{"formula": "ScTi3N4", "sg": "R-3m", "xc": "GGA-PBEsol", "bulk modulus [GPa]": 278}